DFT results

α-Ti3SiC2, neutral silicon-site vacancy (VSi), silicon chemical potential at its upper limit
functional: DFT (r2SCAN)
E_form: 2.0 eV

KPbVO4 in Pnma, (100) slab
functional: DFT (PBEsol)
surface energy per unit area: 0.3 J m⁻²

Cd2Sb2O7 in Fd-3m
functional: DFT (r2SCAN)
modulus of rigidity (G): 94 GPa
elastic modulus (E): 240 GPa

Zr7Ta8ZnC16 in P-1
functional: DFT (r2SCAN)
bulk modulus: 275 GPa

Li3DyPd8Sn4 in P4/mmm, (201) slab
functional: DFT (r2SCAN)
surface energy per unit area: 1.0 J m⁻²

W2Mo in I4/mmm
functional: DFT (r2SCAN)
D_calc: 16.16 g/cm3
E_hull (compound itself excluded from the hull): 2 meV/atom
DOS at the Fermi level: 0.43 per eV per atom

HgCd2S3 in Cc
functional: HSEsol
formation enthalpy: -0.6 eV atom⁻¹

Bi11Sc12TaO48 in C2
functional: r2SCANh
total magnetic moment per atom: 0.0 Bohr magnetons per atom

scheelite-type SrCrO4
functional: r2SCAN+U
formation enthalpy: -2.5 eV atom⁻¹
measured: SrCrO4 (monoclinic, P21/c): formation enthalpy -1435 kJ/mol

Zr3TiC4 in R-3m
functional: DFT (r2SCAN)
bulk modulus: 235 GPa

Ag2HfBr6 in R-3, (02-21) slab
functional: r2SCAN+D4
surface energy per unit area: 0.2 J m⁻²

Mg6SeS5 in C2/m
functional: r2SCAN+rVV10
formation enthalpy: -1.7 eV atom⁻¹

K2WO4 in C2/m
functional: hybrid DFT (HSE06)
calculated band gap: 6.2 eV

BaNi2(AsO4)2 in R-3, (0001) surface
functional: r2SCAN+U
ionization potential: 5.2 eV

CaHf4N6 in C2/m
functional: DFT (r2SCAN)
bulk modulus: 190 GPa

V2SiO4 in Pnma
functional: r2SCAN+U
remark: the magnetic order is undecided
largest atom-resolved magnetic moment: 2.27 Bohr magnetons
saturation magnetization: 0.00 T
energy gain of the FM state over the most stable alternative spin configuration: -67 meV per magnetic atom

PbZrO3 in Pbam, interstitial cobalt (Co_i)
functional: DFT (r2SCAN)
volume occupied by a single inserted Co atom: 24.2 Å^3
net cell magnetic moment change ΔM for one added Co atom: 1 Bohr magnetons

Ca8Y in I4/mmm, (411) slab
functional: DFT (r2SCAN)
surface energy per unit area: 0.5 J m⁻²

Hg2SiS4 in I-4
functional: r2SCAN+rVV10
formation enthalpy: -0.5 eV atom⁻¹

Zr5Sb3O in P63/mcm, (0001) slab
functional: DFT (r2SCAN)
surface energy per unit area: 1.2 J m⁻²

SrZn15O16 in Cm
functional: B3LYP
mean atomic volume: 13 A^3/atom

KGe2N3 in Cmc21
functional: DFT (r2SCAN)
bulk modulus: 157 GPa

Ga5As3Te3 in Pmm2, (010) slab
functional: DFT (r2SCAN)
ΔE_ads of undissociated CH4 at the r²SCAN level: -0.11 eV

MnCd8Ge7P16 in I-4
functional: r2SCANh
formation enthalpy: -0.2 eV atom⁻¹